We ran DFT-PBEsol on Cs$_2$ScCl$_5$ (P4/mmm) (remark: doubtful) and found that its m$_h$* (harmonic average over directions) is 1.680 m₀.